Relaxed structures from a DFT study of Nb at the coincidence interface of Ir(111) with Ti-terminated TiN(111)

They can include metastable forms and reference structures, such as a clean host or a free molecule. Learned potentials proposed many of the starting structures, and made any amorphous part.

A periodic cell (Ir107Nb), relaxed in r2SCAN:
108
Lattice="11.5349 0 0 0 11.5349 0 0 0 11.5349" pbc="T T T"
Ir 3.848 0.001 0.001
Nb 7.689 0 0
Ir 11.531 -0.001 -0.001
Ir 1.922 1.921 0
Ir 5.767 1.923 0
Ir 9.613 1.922 0
Ir 7.69 3.84 0.001
Ir 0.022 3.868 0
Ir 3.822 3.868 -0.001
Ir 1.922 5.767 0
Ir 5.769 5.767 0
Ir 9.61 5.767 0
Ir 0.022 7.666 0.001
Ir 3.822 7.667 0
Ir 7.689 7.694 -0.001
Ir 1.922 9.613 0
Ir 5.766 9.612 0.001
Ir 9.612 9.612 0.001
Ir 1.922 0 1.921
Ir 5.766 0 1.924
Ir 9.614 -0.001 1.924
Ir 3.846 1.923 1.923
Ir 7.689 1.923 1.923
Ir 11.533 1.922 1.924
Ir 1.922 3.843 1.927
Ir 5.766 3.843 1.923
Ir 9.612 3.843 1.923
Ir 3.847 5.767 1.927
Ir 7.69 5.768 1.921
Ir 11.533 5.767 1.927
Ir 1.922 7.692 1.927
Ir 5.767 7.692 1.923
Ir 9.613 7.691 1.923
Ir 3.847 9.611 1.923
Ir 7.69 9.611 1.923
Ir 11.533 9.612 1.923
Ir 7.689 -0.001 3.842
Ir 1.922 1.927 3.844
Ir 5.766 1.924 3.844
Ir 9.613 1.922 3.844
Ir 3.846 3.843 3.844
Ir 11.533 3.843 3.843
Ir 1.922 5.767 3.848
Ir 5.762 5.768 3.843
Ir 9.617 5.767 3.844
Ir 3.846 7.691 3.843
Ir 11.533 7.692 3.843
Ir 1.922 9.607 3.844
Ir 5.767 9.612 3.844
Ir 9.612 9.612 3.844
Ir 0.022 0 3.868
Ir 3.822 -0.001 3.868
Ir 7.689 3.867 3.868
Ir 7.69 7.667 3.868
Ir 1.922 0 5.768
Ir 5.769 0 5.767
Ir 9.61 0 5.768
Ir 3.846 1.927 5.768
Ir 7.69 1.921 5.768
Ir 11.533 1.927 5.768
Ir 1.922 3.846 5.768
Ir 5.763 3.843 5.768
Ir 9.617 3.843 5.768
Ir 0.002 5.767 5.767
Ir 3.842 5.767 5.768
Ir 7.689 5.767 5.768
Ir 1.922 7.688 5.768
Ir 5.762 7.692 5.768
Ir 9.616 7.691 5.767
Ir 3.846 9.608 5.768
Ir 7.689 9.614 5.768
Ir 11.533 9.608 5.768
Ir 0.022 0 7.667
Ir 3.822 -0.001 7.668
Ir 7.69 0 7.694
Ir 1.922 1.927 7.692
Ir 5.767 1.923 7.692
Ir 9.612 1.923 7.692
Ir 3.846 3.843 7.692
Ir 11.533 3.843 7.692
Ir 7.689 3.868 7.667
Ir 1.922 5.767 7.688
Ir 5.762 5.768 7.692
Ir 9.617 5.767 7.692
Ir 3.846 7.691 7.692
Ir 7.69 7.667 7.667
Ir 11.533 7.691 7.692
Ir 1.922 9.608 7.692
Ir 5.766 9.612 7.691
Ir 9.613 9.611 7.692
Ir 1.922 0 9.615
Ir 5.765 0 9.611
Ir 9.613 0 9.611
Ir 3.846 1.922 9.612
Ir 7.689 1.923 9.613
Ir 11.533 1.923 9.612
Ir 1.922 3.843 9.608
Ir 5.766 3.843 9.612
Ir 9.612 3.843 9.612
Ir 3.846 5.767 9.608
Ir 7.689 5.767 9.615
Ir 11.533 5.767 9.608
Ir 1.922 7.692 9.608
Ir 5.767 7.692 9.612
Ir 9.613 7.691 9.612
Ir 3.846 9.612 9.612
Ir 7.69 9.612 9.612
Ir 11.533 9.611 9.612

A periodic cell (Ir108Nb), relaxed in r2SCAN:
109
Lattice="11.5349 0 0 0 11.5349 0 0 0 11.5349" pbc="T T T"
Ir 0.017 0.053 0.051
Ir 0.017 3.792 0.053
Nb 1.373 1.923 1.927
Ir 3.995 1.922 1.92
Ir 7.708 1.923 1.923
Ir 10.637 1.921 1.916
Ir 5.786 3.852 1.921
Ir 9.537 4.086 1.923
Ir 2.005 4.224 1.92
Ir 3.959 5.817 1.921
Ir 7.641 5.801 1.92
Ir 11.524 5.816 1.921
Ir 1.946 7.69 1.921
Ir 5.784 7.69 1.921
Ir 9.608 7.691 1.921
Ir 3.958 9.564 1.922
Ir 7.639 9.579 1.921
Ir 11.524 9.566 1.921
Ir 2.005 11.157 1.92
Ir 9.534 11.293 1.922
Ir 5.786 11.529 1.921
Ir 0.015 0.054 3.79
Ir 5.786 1.923 3.848
Ir 0.016 3.794 3.792
Ir 3.849 3.85 3.848
Ir 7.696 7.69 3.85
Ir 3.848 11.532 3.848
Ir 7.698 3.851 3.851
Ir 1.935 5.808 3.904
Ir 5.785 5.78 3.859
Ir 9.614 5.794 3.863
Ir 0.007 7.69 3.855
Ir 3.861 7.691 3.854
Ir 1.935 9.571 3.904
Ir 5.784 9.6 3.86
Ir 9.615 9.587 3.863
Ir 7.699 11.529 3.851
Ir 9.539 1.924 4.083
Ir 2.006 1.923 4.224
Ir 3.96 1.923 5.817
Ir 7.641 1.922 5.798
Ir 11.524 1.922 5.814
Ir 1.936 3.908 5.809
Ir 5.785 3.862 5.78
Ir 9.615 3.866 5.792
Ir 0 5.779 5.777
Ir 3.861 5.779 5.776
Ir 7.703 5.776 5.773
Ir 1.928 7.689 5.777
Ir 5.78 7.69 5.777
Ir 9.622 7.69 5.764
Ir 0.001 9.602 5.777
Ir 3.86 9.601 5.777
Ir 7.704 9.606 5.773
Ir 1.934 11.475 5.808
Ir 5.784 11.519 5.78
Ir 9.616 11.515 5.792
Ir 1.947 1.924 7.689
Ir 5.784 1.923 7.688
Ir 9.607 1.922 7.689
Ir 0.007 3.856 7.689
Ir 3.861 3.855 7.69
Ir 7.696 3.853 7.688
Ir 1.929 5.779 7.689
Ir 5.78 5.779 7.689
Ir 9.623 5.765 7.688
Ir 0.005 7.691 7.689
Ir 3.847 7.689 7.688
Ir 7.715 7.691 7.688
Ir 1.928 9.602 7.689
Ir 5.781 9.602 7.689
Ir 9.623 9.616 7.688
Ir 0.006 11.525 7.689
Ir 3.86 11.525 7.689
Ir 7.696 11.53 7.687
Ir 3.959 1.924 9.563
Ir 7.639 1.923 9.575
Ir 11.524 1.925 9.564
Ir 1.934 3.906 9.57
Ir 5.785 3.862 9.598
Ir 9.615 3.865 9.585
Ir 0.001 5.779 9.6
Ir 3.859 5.779 9.6
Ir 7.702 5.775 9.604
Ir 1.93 7.691 9.599
Ir 5.781 7.69 9.6
Ir 9.623 7.692 9.614
Ir 0.001 9.602 9.6
Ir 3.86 9.601 9.599
Ir 7.702 9.606 9.605
Ir 1.934 11.475 9.57
Ir 5.785 11.519 9.597
Ir 9.614 11.515 9.584
Ir 2.003 1.923 11.158
Ir 9.534 1.923 11.29
Ir 5.787 1.923 11.528
Ir 3.849 3.849 11.529
Ir 7.7 3.851 11.527
Ir 1.936 5.811 11.474
Ir 5.785 5.78 11.517
Ir 9.615 5.794 11.513
Ir 0.006 7.691 11.521
Ir 3.86 7.69 11.524
Ir 7.696 7.69 11.527
Ir 1.935 9.572 11.473
Ir 5.784 9.6 11.517
Ir 9.614 9.588 11.513
Ir 3.85 11.531 11.529
Ir 7.698 11.53 11.527

A periodic cell (Ir95N39NbTi52), relaxed in r2SCAN with the first 42 atoms held:
187
Lattice="10.8748 0 0 -5.4374 9.4178 0 5.4374 -3.1393 22.7769" pbc="T T T"
N 8.325 -2.415 18.509
N 11.258 -1.698 18.538
N 14.237 -1.001 18.509
N 6.295 -0.256 18.518
N 9.211 0.513 18.538
N 12.149 1.181 18.538
N 10.056 3.412 18.509
N 2.066 4.091 18.518
N 7.945 5.579 18.518
N -0.002 6.277 18.484
N 4.222 1.892 18.575
N 7.121 2.71 18.575
N 4.963 4.812 18.575
Ti 12.946 -2.128 19.702
Ti 5.066 -1.48 19.694
Ti 7.995 -0.733 19.702
Ti 10.873 -0.001 19.678
Ti 2.955 0.66 19.691
Ti 5.984 1.402 19.691
Ti 8.822 2.229 19.691
Ti 11.678 2.857 19.702
Ti 3.658 3.531 19.691
Ti 6.664 4.481 19.691
Ti 9.62 5.127 19.694
Ti 1.621 5.767 19.694
Ti 4.53 6.526 19.691
Ir 9.544 -0.803 21.832
Ir 12.232 -0.751 21.832
Ir 10.843 1.551 21.832
Ir -0.002 6.277 21.841
Ir 4.015 -0.765 21.875
Ir 6.721 -0.771 21.879
Ir 8.104 1.493 21.891
Ir 2.676 1.65 21.891
Ir 9.526 3.86 21.875
Ir 1.407 3.979 21.879
Ir 8.178 6.206 21.879
Ir 2.766 6.319 21.875
Ir 5.526 6.272 21.891
Ir 5.365 1.597 22.014
Ir 6.806 3.848 22.014
Ir 4.136 3.97 22.014
Ir -0.025 1.557 1.377
Ir 2.7 1.57 1.371
Ir 5.458 1.569 1.363
Ir 8.161 1.555 1.366
Ir -1.403 3.923 1.403
Ir 1.319 3.898 1.395
Ir 4.063 3.903 1.362
Ir 6.777 3.944 1.362
Ir 2.737 6.243 1.405
Ir -2.725 6.328 1.397
Ir -0.001 6.28 1.442
Ir 5.44 6.293 1.368
Ir 1.398 8.613 1.399
Ir 4.095 8.621 1.38
Ir -4.081 8.659 1.377
Ir -1.34 8.67 1.402
Ir 1.353 0.796 3.591
Ir 4.077 0.806 3.598
Ir 6.795 0.787 3.598
Ir 9.509 0.78 3.593
Ir -0.036 3.141 3.575
Ir 2.713 3.136 3.597
Ir 5.447 3.149 3.562
Ir 8.136 3.137 3.596
Ir -1.375 5.499 3.61
Ir 1.361 5.481 3.611
Ir 4.086 5.481 3.599
Ir 6.792 5.499 3.595
Ir 2.733 7.836 3.599
Ir -2.72 7.858 3.576
Ir 0.003 7.861 3.61
Ir 5.443 7.851 3.592
Ir 2.716 0.014 5.82
Ir 5.449 0.012 5.812
Ir 8.169 0.011 5.815
Ir 10.873 0.004 5.818
Ir 1.357 2.339 5.815
Ir 4.07 2.344 5.832
Ir 6.791 2.367 5.813
Ir 9.511 2.361 5.807
Ir -0.014 4.698 5.797
Ir 2.713 4.687 5.814
Ir 5.426 4.705 5.815
Ir 8.134 4.723 5.816
Ir -1.374 7.082 5.795
Ir 1.364 7.061 5.803
Ir 4.079 7.061 5.819
Ir 6.786 7.08 5.807
Ir 4.118 -0.757 8.003
Ir 6.831 -0.778 8.002
Ir 9.526 -0.801 8.043
Ir 12.232 -0.764 8.04
Ir 5.462 1.58 8.025
Ir 8.144 1.586 8.044
Ir 10.841 1.571 8.041
Ir 1.331 3.895 8.001
Ir 4.072 3.906 8.023
Ir 6.767 3.938 8.03
Ir 9.477 3.943 8.01
Ir 2.716 6.232 8.01
Ir -0.007 6.284 7.968
Ir 5.423 6.266 8.044
Ir 8.129 6.322 8.003
Nb 2.723 1.564 8.105
Ir 1.292 5.457 10.177
Ir -1.376 5.574 10.168
Ir 0.065 7.826 10.175
Ir 4.168 0.762 10.327
Ir 6.855 0.768 10.317
Ir -0.085 3.147 10.299
Ir 2.658 3.129 10.341
Ir 8.128 3.208 10.296
Ir 4.022 5.447 10.31
Ir 6.778 5.56 10.306
Ir 2.75 7.776 10.282
Ir -2.672 7.932 10.296
Ir 1.308 0.802 10.37
Ir 9.51 0.751 10.356
Ir 5.427 3.139 10.355
Ir 5.459 7.869 10.362
Ti 4.893 -1.42 12.502
Ti 7.915 -0.667 12.496
Ti 10.866 -0.014 12.519
Ti 2.871 0.738 12.488
Ti 5.813 1.477 12.505
Ti 8.797 2.123 12.485
Ti 0.893 2.879 12.511
Ti 3.823 3.641 12.507
Ti 6.691 4.285 12.492
Ti 9.649 4.93 12.492
Ti 1.778 5.874 12.499
Ti 4.632 6.548 12.489
Ti 7.487 7.184 12.494
N 0.472 4.598 13.616
N -1.689 6.701 13.613
N 1.214 7.517 13.612
N 9.596 -1.188 13.651
N 12.533 -0.521 13.651
N 4.576 0.248 13.663
N 7.51 0.994 13.68
N 10.481 1.69 13.654
N 2.545 2.411 13.685
N 5.436 3.136 13.708
N 8.365 3.834 13.666
N 3.369 5.321 13.675
N 6.254 6 13.678
Ti 6.261 -0.237 14.847
Ti 2.102 4.106 14.85
Ti 7.944 5.538 14.843
Ti -0.002 6.272 14.81
Ti 11.277 -1.703 14.874
Ti 3.329 -0.98 14.854
Ti 9.197 0.497 14.87
Ti 12.14 1.193 14.872
Ti 4.186 1.919 14.866
Ti 7.112 2.665 14.862
Ti 10.05 3.371 14.859
Ti 5.011 4.825 14.866
Ti 2.924 7.018 14.856
N 12.956 -2.189 16.088
N 5.013 -1.456 16.075
N 7.938 -0.714 16.089
N 10.872 -0.003 16.094
N 2.932 0.707 16.101
N 5.857 1.45 16.114
N 8.79 2.183 16.101
N 11.724 2.894 16.089
N 3.765 3.614 16.115
N 6.687 4.345 16.114
N 9.623 5.068 16.076
N 1.669 5.798 16.076
N 4.584 6.518 16.102
Ti 6.684 -1.928 17.326
Ti 9.605 -1.2 17.318
Ti 12.545 -0.502 17.319
Ti 4.609 0.229 17.344
Ti 7.541 0.975 17.331
Ti 10.47 1.694 17.318
Ti 2.508 2.394 17.332
Ti 8.365 3.875 17.342
Ti 0.425 4.587 17.327
Ti 3.333 5.306 17.343
Ti 6.256 6.042 17.332
Ti 9.197 6.749 17.326
Ti 5.436 3.137 17.379

A periodic cell (Ir95N39NbTi52), relaxed in r2SCAN with the first 42 atoms held:
187
Lattice="10.8748 0 0 -5.4374 9.4178 0 5.4374 -3.1393 22.7769" pbc="T T T"
N 8.325 -2.415 18.509
N 11.258 -1.698 18.538
N 14.237 -1.001 18.509
N 6.295 -0.256 18.518
N 9.211 0.513 18.538
N 12.149 1.181 18.538
N 10.056 3.412 18.509
N 2.066 4.091 18.518
N 7.945 5.579 18.518
N -0.002 6.277 18.484
N 4.222 1.892 18.575
N 7.121 2.71 18.575
N 4.963 4.812 18.575
Ti 12.946 -2.128 19.702
Ti 5.066 -1.48 19.694
Ti 7.995 -0.733 19.702
Ti 10.873 -0.001 19.678
Ti 2.955 0.66 19.691
Ti 5.984 1.402 19.691
Ti 8.822 2.229 19.691
Ti 11.678 2.857 19.702
Ti 3.658 3.531 19.691
Ti 6.664 4.481 19.691
Ti 9.62 5.127 19.694
Ti 1.621 5.767 19.694
Ti 4.53 6.526 19.691
Ir 9.544 -0.803 21.832
Ir 12.232 -0.751 21.832
Ir 10.843 1.551 21.832
Ir -0.002 6.277 21.841
Ir 4.015 -0.765 21.875
Ir 6.721 -0.771 21.879
Ir 8.104 1.493 21.891
Ir 2.676 1.65 21.891
Ir 9.526 3.86 21.875
Ir 1.407 3.979 21.879
Ir 8.178 6.206 21.879
Ir 2.766 6.319 21.875
Ir 5.526 6.272 21.891
Ir 5.365 1.597 22.014
Ir 6.806 3.848 22.014
Ir 4.136 3.97 22.014
Ir -0.024 1.557 1.378
Ir 2.701 1.569 1.364
Ir 5.458 1.571 1.371
Ir 8.161 1.556 1.364
Ir -1.409 3.922 1.399
Ir 1.322 3.897 1.396
Ir 4.065 3.903 1.362
Ir 6.779 3.946 1.363
Ir 2.739 6.243 1.405
Ir -2.728 6.327 1.399
Ir -0.003 6.284 1.438
Ir 5.442 6.292 1.368
Ir 1.399 8.614 1.397
Ir 4.096 8.621 1.381
Ir -4.08 8.659 1.379
Ir -1.342 8.671 1.402
Ir 1.353 0.796 3.591
Ir 4.08 0.804 3.599
Ir 6.796 0.788 3.597
Ir 9.506 0.781 3.592
Ir -0.023 3.134 3.599
Ir 2.699 3.146 3.568
Ir 5.434 3.139 3.594
Ir 8.148 3.144 3.571
Ir -1.374 5.499 3.609
Ir 1.359 5.484 3.607
Ir 4.087 5.482 3.599
Ir 6.792 5.496 3.597
Ir 0.006 7.845 3.584
Ir 2.731 7.839 3.6
Ir -2.719 7.873 3.6
Ir 5.443 7.85 3.591
Ir 2.721 0.008 5.817
Ir 5.45 0.018 5.816
Ir 8.167 0.008 5.812
Ir 10.873 0.008 5.821
Ir 1.358 2.347 5.805
Ir 4.085 2.346 5.826
Ir 6.787 2.357 5.834
Ir 9.503 2.361 5.81
Ir -0.012 4.703 5.806
Ir 2.713 4.687 5.806
Ir 5.426 4.708 5.822
Ir 8.136 4.717 5.805
Ir -1.364 7.081 5.796
Ir 1.36 7.067 5.794
Ir 4.073 7.062 5.819
Ir 6.783 7.076 5.815
Ir 4.106 -0.762 8.005
Ir 6.84 -0.779 8
Ir 9.524 -0.797 8.042
Ir 12.245 -0.759 8.044
Ir 2.725 1.571 8.041
Ir 8.157 1.583 8.034
Ir 10.855 1.573 8.046
Ir 1.341 3.889 8.005
Ir 4.073 3.908 8.026
Ir 6.773 3.945 8.026
Ir 9.468 3.947 8.01
Ir 2.716 6.243 8.011
Ir -0.006 6.288 7.966
Ir 5.424 6.265 8.043
Ir 8.127 6.316 8.007
Nb 5.457 1.581 8.083
Ir 1.298 5.46 10.165
Ir -1.377 5.573 10.169
Ir 0.063 7.835 10.169
Ir 4.138 0.775 10.332
Ir 6.872 0.754 10.333
Ir 2.676 3.104 10.314
Ir -0.09 3.15 10.286
Ir 8.125 3.211 10.307
Ir 4.021 5.448 10.311
Ir 6.779 5.563 10.322
Ir 2.753 7.777 10.296
Ir -2.676 7.926 10.297
Ir 5.465 7.873 10.348
Ir 1.333 0.807 10.366
Ir 9.52 0.755 10.35
Ir 5.437 3.167 10.365
Ti 4.887 -1.412 12.496
Ti 7.925 -0.675 12.51
Ti 10.872 -0.006 12.511
Ti 2.866 0.729 12.504
Ti 5.79 1.482 12.491
Ti 8.796 2.122 12.484
Ti 0.897 2.883 12.496
Ti 3.803 3.642 12.507
Ti 6.7 4.289 12.507
Ti 9.645 4.934 12.494
Ti 1.777 5.874 12.497
Ti 4.634 6.548 12.485
Ti 7.488 7.183 12.498
N 10.484 1.692 13.65
N 0.47 4.599 13.612
N -1.689 6.702 13.614
N 1.214 7.518 13.612
N 9.598 -1.189 13.652
N 12.533 -0.519 13.653
N 4.576 0.248 13.672
N 7.505 0.994 13.675
N 2.542 2.409 13.682
N 5.435 3.139 13.705
N 8.365 3.833 13.67
N 3.367 5.321 13.674
N 6.253 6.001 13.682
Ti 6.261 -0.235 14.844
Ti 2.098 4.105 14.85
Ti 7.944 5.538 14.849
Ti -0.002 6.275 14.809
Ti 11.275 -1.7 14.872
Ti 3.328 -0.982 14.859
Ti 9.201 0.497 14.872
Ti 12.136 1.197 14.874
Ti 4.186 1.922 14.866
Ti 7.108 2.659 14.86
Ti 10.049 3.372 14.854
Ti 5.01 4.824 14.865
Ti 2.925 7.014 14.857
N 12.955 -2.189 16.09
N 5.014 -1.456 16.075
N 7.937 -0.714 16.087
N 10.872 -0.003 16.096
N 2.931 0.708 16.102
N 5.857 1.45 16.114
N 8.789 2.183 16.1
N 11.723 2.895 16.089
N 3.764 3.614 16.114
N 6.686 4.343 16.114
N 9.623 5.068 16.076
N 1.668 5.797 16.076
N 4.584 6.518 16.102
Ti 6.684 -1.928 17.325
Ti 9.604 -1.2 17.318
Ti 12.544 -0.502 17.319
Ti 4.609 0.229 17.342
Ti 7.541 0.976 17.333
Ti 10.469 1.695 17.317
Ti 2.509 2.393 17.333
Ti 8.365 3.874 17.342
Ti 0.424 4.587 17.326
Ti 3.332 5.305 17.343
Ti 6.256 6.042 17.333
Ti 9.197 6.749 17.328
Ti 5.436 3.138 17.38

A periodic cell (Ir95N39NbTi52), relaxed in r2SCAN with the first 42 atoms held:
187
Lattice="10.8748 0 0 -5.4374 9.4178 0 5.4374 -3.1393 22.7769" pbc="T T T"
N 8.325 -2.415 18.509
N 11.258 -1.698 18.538
N 14.237 -1.001 18.509
N 6.295 -0.256 18.518
N 9.211 0.513 18.538
N 12.149 1.181 18.538
N 10.056 3.412 18.509
N 2.066 4.091 18.518
N 7.945 5.579 18.518
N -0.002 6.277 18.484
N 4.222 1.892 18.575
N 7.121 2.71 18.575
N 4.963 4.812 18.575
Ti 12.946 -2.128 19.702
Ti 5.066 -1.48 19.694
Ti 7.995 -0.733 19.702
Ti 10.873 -0.001 19.678
Ti 2.955 0.66 19.691
Ti 5.984 1.402 19.691
Ti 8.822 2.229 19.691
Ti 11.678 2.857 19.702
Ti 3.658 3.531 19.691
Ti 6.664 4.481 19.691
Ti 9.62 5.127 19.694
Ti 1.621 5.767 19.694
Ti 4.53 6.526 19.691
Ir 9.544 -0.803 21.832
Ir 12.232 -0.751 21.832
Ir 10.843 1.551 21.832
Ir -0.002 6.277 21.841
Ir 4.015 -0.765 21.875
Ir 6.721 -0.771 21.879
Ir 8.104 1.493 21.891
Ir 2.676 1.65 21.891
Ir 9.526 3.86 21.875
Ir 1.407 3.979 21.879
Ir 8.178 6.206 21.879
Ir 2.766 6.319 21.875
Ir 5.526 6.272 21.891
Ir 5.365 1.597 22.014
Ir 6.806 3.848 22.014
Ir 4.136 3.97 22.014
Ir -0.027 1.56 1.376
Ir 2.699 1.569 1.363
Ir 5.459 1.569 1.363
Ir 8.16 1.557 1.363
Ir -1.406 3.924 1.404
Ir 1.316 3.899 1.399
Ir 4.064 3.902 1.365
Ir 6.781 3.945 1.365
Ir 2.736 6.242 1.403
Ir -2.726 6.324 1.4
Ir -0.004 6.279 1.442
Ir 5.443 6.293 1.365
Ir 1.397 8.611 1.396
Ir 4.095 8.62 1.383
Ir -4.081 8.656 1.376
Ir -1.342 8.668 1.404
Ir 1.363 0.801 3.564
Ir 4.077 0.801 3.597
Ir 6.785 0.792 3.57
Ir 9.507 0.775 3.589
Ir -0.023 3.129 3.6
Ir 2.712 3.138 3.595
Ir 5.434 3.138 3.592
Ir 8.137 3.133 3.599
Ir -1.375 5.498 3.61
Ir 1.362 5.484 3.61
Ir 4.089 5.465 3.568
Ir 6.789 5.498 3.597
Ir 2.734 7.836 3.599
Ir 5.439 7.849 3.592
Ir -2.724 7.87 3.601
Ir 0.007 7.858 3.61
Ir 2.711 0.008 5.809
Ir 5.455 0.011 5.806
Ir 8.171 0.002 5.812
Ir 10.864 -0.001 5.822
Ir 1.351 2.336 5.806
Ir 4.078 2.348 5.826
Ir 6.795 2.357 5.813
Ir 9.507 2.352 5.814
Ir -0.009 4.699 5.803
Ir 2.72 4.693 5.805
Ir 5.421 4.713 5.816
Ir 8.131 4.719 5.814
Ir -1.37 7.081 5.803
Ir 1.369 7.063 5.801
Ir 4.074 7.072 5.825
Ir 6.776 7.078 5.814
Ir 4.108 -0.756 8.009
Ir 6.831 -0.786 8
Ir 12.241 -0.765 8.041
Ir 2.722 1.57 8.043
Ir 5.459 1.579 8.03
Ir 8.146 1.586 8.041
Ir 10.848 1.578 8.039
Ir 1.336 3.894 8.006
Ir 4.073 3.908 8.031
Ir 6.775 3.933 8.031
Ir 9.471 3.941 8.008
Ir 2.711 6.229 8.005
Ir -0.006 6.279 7.965
Ir 5.427 6.266 8.041
Ir 8.127 6.316 8.001
Nb 9.522 -0.799 8.095
Ir 1.288 5.45 10.181
Ir -1.379 5.564 10.165
Ir 0.054 7.818 10.169
Ir 4.145 0.77 10.301
Ir 6.857 0.755 10.315
Ir 2.663 3.104 10.304
Ir 5.436 3.141 10.34
Ir -0.094 3.151 10.298
Ir 8.129 3.203 10.31
Ir 4.022 5.448 10.312
Ir 6.785 5.553 10.314
Ir 2.723 7.752 10.316
Ir -2.671 7.923 10.297
Ir 1.318 0.799 10.357
Ir 9.509 0.771 10.359
Ir 5.495 7.856 10.381
Ti 4.897 -1.411 12.496
Ti 7.929 -0.654 12.512
Ti 10.872 -0.009 12.518
Ti 2.877 0.726 12.483
Ti 5.804 1.476 12.492
Ti 8.797 2.137 12.501
Ti 0.9 2.882 12.498
Ti 3.812 3.642 12.491
Ti 6.687 4.287 12.494
Ti 9.646 4.936 12.495
Ti 1.769 5.867 12.511
Ti 4.623 6.548 12.498
Ti 7.492 7.18 12.503
N 0.471 4.598 13.616
N -1.686 6.705 13.614
N 1.216 7.521 13.61
N 9.597 -1.186 13.657
N 12.536 -0.52 13.65
N 4.577 0.25 13.666
N 7.508 1 13.682
N 10.487 1.694 13.651
N 2.545 2.409 13.676
N 5.435 3.136 13.701
N 8.364 3.836 13.67
N 3.367 5.319 13.675
N 6.253 6 13.68
Ti 6.262 -0.236 14.846
Ti 2.103 4.104 14.849
Ti 7.942 5.536 14.846
Ti -0.002 6.277 14.812
Ti 11.277 -1.701 14.872
Ti 3.329 -0.98 14.856
Ti 9.203 0.499 14.876
Ti 12.141 1.195 14.87
Ti 4.186 1.923 14.862
Ti 7.109 2.664 14.863
Ti 10.056 3.374 14.857
Ti 5.009 4.824 14.863
Ti 2.923 7.018 14.859
N 12.957 -2.188 16.088
N 5.014 -1.455 16.076
N 7.938 -0.713 16.09
N 10.874 -0.002 16.096
N 2.933 0.708 16.1
N 5.856 1.451 16.113
N 8.79 2.185 16.101
N 11.725 2.894 16.089
N 3.765 3.614 16.113
N 6.685 4.345 16.114
N 9.623 5.069 16.076
N 1.668 5.797 16.077
N 4.584 6.518 16.102
Ti 6.684 -1.928 17.327
Ti 9.605 -1.2 17.318
Ti 12.545 -0.501 17.319
Ti 4.609 0.23 17.341
Ti 7.541 0.976 17.333
Ti 10.47 1.695 17.318
Ti 2.509 2.394 17.332
Ti 8.366 3.875 17.343
Ti 0.425 4.588 17.326
Ti 3.333 5.306 17.342
Ti 6.257 6.042 17.332
Ti 9.197 6.749 17.327
Ti 5.435 3.137 17.378
